{"formula": "Y4PtSn8", "sg": "Pmm2", "xc": "r²SCAN", "calculated band gap including spin-orbit coupling [eV]": 0.00}